We ran r²SCAN on polar o-Hf<sub>0.5</sub>Zr<sub>0.5</sub>O<sub>2</sub> with 3.12% of the cations replaced by Be and 1.56% of the O sites left vacant as compensation ((001) growth plane, 0% biaxial strain, disorder represented by a single quasi-random Zr<sub>16</sub>Hf<sub>15</sub>BeO<sub>63</sub> supercell) (remark: not checked against measurements) and found that its ⟨ε^S⟩, static relative permittivity is 23.3, its film k value (static, out-of-plane, fixed strain) is 24.9, its average high-frequency dielectric constant ε<sub>∞</sub> is 4.78, its ε<sub>11</sub>^S (static, a = long axis) is 19.9, its ε<sub>22</sub>(0), electronic plus ionic, at fixed strain is 25.1 and its κ along the polar axis c (static, fixed strain) is 24.9.
We ran HSE06 on B2 LaAg (r2SCAN-relaxed structure) (remark: the lattice has imaginary phonons at 295 K in one or more functionals) and found that its average Fermi velocity is 7.47 ×10⁵ m/s.
We ran RPBE//r2SCAN+rVV10 on the reaction Si* + F* + Hhfac(g) → Si(hfac)* + HF(g) at a top Si atom (originally bonded to 3 O and 1 F) on amorphous SiO2 with 4.1 F per nm² (1.45 nm² cell) (remark: not checked against measurements; one patch of a glass that a learned potential made) and found that its ligand uptake energy (negative = exothermic) is 1.38 eV.
We ran PBEsol on the band of the rock of SiH2 bonded to Si (mixed with the wag of SiH2 bonded to Si; one mode per cell) at the reacting site after the step Si2H6(g) → Si2H5* + H* (at the two atoms of one dimer (bare Si and bare Si)) on clean Si0.75Ge0.25(001)-2×1 (2.4 nm² cell) (remark: not checked against measurements; the product may have lower forms; rough, from few k-points) and found that its I<sub>IR</sub> per cell (in-plane, x + y) is 60 km/mol.
When Ti at the Ru(0001)/O-terminated α-quartz SiO<sub>2</sub>(0001) coincidence interface (interfacial solute density of one atom per 0.82 nm², 13:4 surface cells in coincidence at 13.9°, SiO<sub>2</sub> side strained by -0.9% and -0.9%) is calculated with PBEsol (remark: the same calculation in r2SCAN missed its lab check; an idealized interface, with no sites tried inside the SiO2; a lower, rearranged form isn't counted; the fracture surfaces are metastable; the bare oxygen-rich face may have a lower form), the solute-induced change in the work of separation per solute atom in the Rice-Wang model, solute on the Ru side after fracture (negative = embrittling) is 1.93 eV.
We ran rev-vdW-DF2 on the reaction Si(CH3)(OC(CH3)(CHC(CH3)(O)))* → acac* + SiCH3* on Co(0001) (acac: acetylacetonate) (remark: this method missed its lab check) and found that its forward activation barrier from the adsorbed reactant is 0.58 eV.
We ran a collision-limit estimate on ωB97M-V//PBE0-D3(BJ) on the gas-phase reaction TaH5 → TaH4 + H (remark: not checked against measurements) and found that its log10(k∞,max/s⁻¹) at 200 °C is -12.4, its log10(k∞,max/s⁻¹) at 300 °C is -7.4 and its log10(k∞,max/s⁻¹) at 400 °C is -3.9.
When the gas-phase electron-impact dissociative ionization e + Al(NCO)<sub>3</sub> → Al(NCO)<sub>2</sub>⁺ + NCO + 2e is calculated with CCSD(T)//ωB97X-D3(BJ) (remark: not checked against measurements), the reaction threshold energy from thermochemistry at 0 K is 12.95 eV.
We ran rev-vdW-DF2 on the surface reaction CNC_ads → CN_ads + C<sub>ads</sub> over Ni(111) (remark: not checked against measurements) and found that its ΔE of reaction with adsorbates at infinite separation is -0.41 eV.
When the Cl⁻ + CrOCl<sub>2</sub>⁺ ion-pair channel of gas-phase CrOCl<sub>3</sub> under electron impact is calculated with CCSD(T)//ωB97X-D3(BJ) (remark: not checked against measurements; some of this molecule's thresholds have a large triples correction; spin-contaminated), the reaction threshold energy from thermochemistry at 0 K is 9.22 eV.
We ran r2SCAN+rVV10 on Rh on Pt's site in free-standing monolayer 1T-PtSe2 (remark: such values missed their lab check) and found that its (0/+) donor level above the valence band is -0.25 eV, its (0/+) donor level below the conduction band is 1.82 eV, its absolute (+1/0) transition level (vacuum level = 0) is -6.20 eV, its (-/0) acceptor level above the valence band is 0.52 eV, its (-/0) acceptor level below the conduction band is 1.05 eV and its absolute (0/-1) transition level (vacuum level = 0) is -5.43 eV.
We ran CCSD(T)//ωB97X-D3(BJ) on TiClBr<sub>2</sub> → TiClBr + Br (gas phase) (remark: not checked against measurements) and found that its bond dissociation energy (BDE) at 0 K is 3.85 eV.
We ran a collision-limit estimate on CCSD(T)//PBE0-D3(BJ) on the gas-phase reaction Zr(SH)4 → Zr(SH)3 + SH (remark: not checked against measurements) and found that its log10(k∞,max/s⁻¹) at 200 °C is -22.2, its log10(k∞,max/s⁻¹) at 300 °C is -15.1 and its log10(k∞,max/s⁻¹) at 400 °C is -10.1.
When the reaction Si2Cl6(g) → Si2Cl5* + Cl* (dissociative adsorption) at the two atoms of one dimer (bare Si and bare Si) on otherwise H-passivated Si(001)-(2 × 1) surface (2.36 nm² supercell) is calculated with HSE06-D3(BJ)//r2SCAN+rVV10 (remark: r2SCAN+rVV10 missed its lab check on barriers), the energy barrier relative to the adsorbed reactants is 0.19 eV, the relative energy of the TS (separated reactants = 0) is -0.55 eV, the ΔE‡_rev is 2.49 eV and the effective activation barrier E<sub>eff</sub> (maximum height of any state above any preceding state) is 0.19 eV.
When the Li + In system (two neutral atoms in free space) (lowest-lying state found, measured from the free-atom dissociation limit) is calculated with scalar-relativistic MP2 (remark: not checked against measurements), the interaction energy ΔE<sub>int</sub> at 0.8 Å is 79.33 eV, the interaction energy ΔE<sub>int</sub> at 0.9 Å is 50.60 eV, the interaction energy ΔE<sub>int</sub> at 1 Å is 32.98 eV, the interaction energy ΔE<sub>int</sub> at 1.1 Å is 22.07 eV, the interaction energy ΔE<sub>int</sub> at 1.2 Å is 15.12 eV and the interaction energy ΔE<sub>int</sub> at 1.3 Å is 10.55 eV.
We ran r2SCAN+rVV10 on monoclinic (P21/c) ZrO2 with Gd on 12.5% of the cation sites and compensating vacancies on 3.12% of the O sites (clamped to the polar phase's (001) plane at 0% biaxial strain, in its own lowest orientation, one quasi-random Zr28Gd4O62 cell) and found that its average Bader charge of Gd is 2.20 e, its average Bader charge of Zr is 2.67 e and its average Bader charge of O is -1.35 e.
When the titanium-vacancy pair (Ti<sub>Si</sub>–V<sub>C</sub>) in 4H-SiC (4H polytype, charge -1, spin 1/2, on the hexagonal site of C and the quasi-cubic site of Si, about Cs symmetry, nucleus: Si with 3 C at 1.89 to 1.92 Å, 2.75 Å from the atom with the most spin, mean of 2 alike) is calculated with HSE06, the spin-up minus spin-down electron count in the atom's Voronoi cell is 0.159 electrons, the spin-up minus spin-down s occupation in the atom's PAW sphere is 0.018 electrons, the p-orbital spin population in the atom's PAW sphere is 0.054 electrons and the atomic d spin population ρ<sub>d</sub> (PAW sphere) is 0.006 electrons.
We ran rev-vdW-DF2//r2SCAN+rVV10 on the reaction HfCp(OMe)3 → Hf(OMe)3* + C5H5* (HfCp(OMe)3 = (cyclopentadienyl)trimethoxohafnium) on clean tungsten (110) surface (1.13 nm² supercell) (remark: not checked against measurements) and found that its reaction energy with the products still adsorbed and the surface annealed, referenced to the separated reactants is -3.59 eV.
We ran r²SCAN on the 13 non-hydroxyl O atoms (those within 4 Å of the defect) at interstitial H (charge +1; as a hydroxyl; nearest metals In at 2.6 Å, In at 2.7 Å, In at 2.7 Å, In at 3.0 Å and Ga at 3.0 Å) in In-Ga-O in the amorphous phase (In:Ga at. ratio 1:1) (remark: not checked against measurements; a learned potential made the glass; includes a lasting rearrangement of the glass; without the cell's charged background, about 0.2 eV higher per unit of positive charge) and found that its average defect-induced change in the initial-state O 1s binding energy of the same atoms is -0.04 eV.
When gaseous BrF3 (name: bromine trifluoride) is calculated with ωB97X-D3(BJ), the minimum center–ligand bond length r(Br–F) is 1.722 angstrom, the maximum Br–F distance (central atom to ligand) is 1.807 angstrom, the min ∠F-Br-F is 86 deg and the maximum bond angle θ(F-Br-F) is 171 deg.
We ran transition-state theory on rev-vdW-DF2//r2SCAN+rVV10 on the reaction O-H* + Hf(NMe2)4 → O-Hf(NMe2)3* + HNMe2 (Hf(NMe2)4 = tetrakis(dimethylamido)hafnium) on amorphous InGaZnO4 with 6.9 OH per nm² (1.16 nm² cell, gas at 10 Pa) (remark: this method missed its lab check on sticking probabilities; a lower path may exist; a lower, reacted state exists; one patch of a glass that a learned potential made; the slab has a lower form) and found that its log₁₀ of the net reaction rate per surface site (s⁻¹) at 150 °C, side reactions ignored is 4.1, its log₁₀ of the net reaction rate per surface site (s⁻¹) at 250 °C, side reactions ignored is 4.1, its log₁₀ of the net reaction rate per surface site (s⁻¹) at 350 °C, side reactions ignored is 4.0 and its log₁₀ of the net reaction rate per surface site (s⁻¹) at 450 °C, side reactions ignored is 4.0.
We ran r²SCAN on polar orthorhombic (Pca21) Hf<sub>0.5</sub>Zr<sub>0.5</sub>O<sub>2</sub> with Sn on 6.25% of the cation sites (fully relaxed Hf<sub>15</sub>Zr<sub>15</sub>Sn<sub>2</sub>O<sub>64</sub> supercell, one special quasi-random structure) (remark: not checked against measurements) and found that its theoretical band gap (counting any defect levels) is 4.30 eV.
When the reaction [CH3O3S]* + MoCl5 → Cl* + [CH3O3S]MoCl4 at a full inhibitor layer of methanesulfonic acid (bound by MeSO3H + OH* → CH3SO3* + H2O; 3.6 per nm²), less one molecule per cell, on a-Al<sub>2</sub>O<sub>3</sub> with a surface OH coverage of 7.2 per nm² (1.11 nm² supercell) is calculated with rev-vdW-DF2//r2SCAN+rVV10 (remark: not checked against measurements; in the adsorbed product the ligand only bridges to the surface; one patch of a glass that a learned potential made; the slab has a lower form), the ΔE<sub>rxn</sub> (separated reactants → adsorbed products) is -0.33 eV.
When an O atom in an interstitial site of the asymmetric 86° (8 -9 1 5)/(4 -3 -1 -15) GB in hcp Ru (rank 120 among 143 sites, lowest MLIP energy first, solute density 0.97 nm⁻²) is calculated with r2SCAN + Landauer transport (remark: this method missed its lab check on pure metals' clean boundaries; the solute changed the boundary's structure), the increase in resistance-area product over the clean boundary is 0.040 fΩ m², the AR is 0.854 fΩ m², the ⟨R⟩ for electrons impinging from the (8 -9 1 5) grain is 55.5 %, the ⟨R⟩ for electrons impinging from the (4 -3 -1 -15) grain is 61.2 % and the Landauer conductance divided by cross-sectional area is 0.6831 ×10¹⁵ S/m².
When an adlayer of acac on Al/Sc-terminated Al3Sc(111) (1.16 nm² cell, acac: acetylacetonate) is calculated with rev-vdW-DF2 (remark: not checked against measurements), the E<sub>f</sub>/adsorbate (mean) at 0.9 per nm², gas references CH<sub>4</sub>, H<sub>2</sub>O and H<sub>2</sub> is 2.91 eV, the E<sub>f</sub>/adsorbate (mean) at 1.7 per nm², gas references CH<sub>4</sub>, H<sub>2</sub>O and H<sub>2</sub> is 2.90 eV and the E<sub>f</sub>/adsorbate (mean) at 2.6 per nm², gas references CH<sub>4</sub>, H<sub>2</sub>O and H<sub>2</sub> is 3.02 eV.
When an O atom (bonded to 1 Si at 1.65 Å, 1 Ga at 1.90 Å and 1 Zn at 2.17 Å; bonded to the added Si; 3.9 Å into the amorphous InGaZn4O7 from the interface) at Si on Zn's site with added H (charge +1; 2.6 Å into the amorphous InGaZn4O7 from the interface) in a stack of amorphous Al2O3 on amorphous InGaZn4O7 is calculated with HSE06 ΔSCF (remark: atoms' shifts narrowly missed their lab check; one small model of the interface; includes a wider rearrangement of the stack), the O 1s CLS vs. mean BE inside defect-free a-InGaZn<sub>4</sub>O<sub>7</sub> is 2.02 eV.
When the pre-abstraction complex for Al(CH<sub>3</sub>)<sub>2</sub>Cl + H → Al(CH<sub>3</sub>)<sub>2</sub> + HCl (gas phase) (doublet state) is calculated with PW6B95-D3(BJ)//ωB97X-D3(BJ) (remark: not checked against measurements), the H(298 K) − ΣH(free reactants, 298 K) is -38.2 kJ mol⁻¹.
When silicon replacing gallium in zinc-blende GaP in #216 (chemical potentials referenced to the elemental phases) is calculated with HSE06 (remark: not converged with the cell's size; not checked against measurements), the ΔE<sub>f</sub>(q = 0) with the Fermi energy at the VBM is 1.91 eV.
When ScCu<sub>2</sub> in #139 is calculated with TASK (remark: not checked against measurements), the areal ballistic conductance for transport normal to the (001) plane is 0.454 ×10¹⁵ S/m², the areal ballistic conductance for transport normal to the (100) plane is 0.517 ×10¹⁵ S/m², the areal ballistic conductance for transport normal to the (110) plane is 0.558 ×10¹⁵ S/m², the areal ballistic conductance for transport normal to the (101) plane is 0.522 ×10¹⁵ S/m², the areal ballistic conductance for transport normal to the (111) plane is 0.553 ×10¹⁵ S/m² and the average Sharvin conductance per unit area over all plane orientations is 0.523 ×10¹⁵ S/m².
When an O atom (bonded to C and P; one of 3 alike) of gaseous trimethoxyphosphine (P(OMe)3) (molecule in vacuo) is calculated with PBEsol ΔSCF on r2SCAN+rVV10 geometries, the O 1s binding energy (referenced to the vacuum level, calibrated to one measured line) is 538.33 eV and the O 1s CLS relative to O coordinated to 2 H in an isolated H<sub>2</sub>O molecule is -1.57 eV.
When an O atom (bonded to 4 Hf at 2.12 to 2.31 Å; 4.3 Å into the monoclinic HfO2(010) from the electrode's outer plane) in a stack of monoclinic HfO<sub>2</sub>(010) film with Mo(110) top and bottom electrodes and 5.6 × 10¹⁴ cm⁻² of extra oxygen is calculated with LAK ΔSCF on r2SCAN geometries (remark: atoms' shifts narrowly missed their lab check; one small model of the interface; the shift's zero is unsure by a few tenths of an eV), the core-level shift (CLS) of O 1s from its mean binding energy in (010)-oriented monoclinic HfO<sub>2</sub> between 3 and 5.5 Å from the metal is 0.31 eV.
We ran ωB97M-V/SMD//B3LYP-D4 with 12 explicit outer waters plus a DLPNO-CCSD(T) correction found without them on the aqueous equilibrium [Cu(C3H4N2)(H2O)3]⁺ + C3H4N2 ⇌ [Cu(C3H4N2)2]⁺ + 3 H2O (ligand, in any protonation state: pyrazole) (remark: the same calculation in ωB97M-V/SMD missed its lab check; the method's mean absolute error on like measurements is 2.3 log units) and found that its log10 of the complex formation constant at 25 °C is 4.2.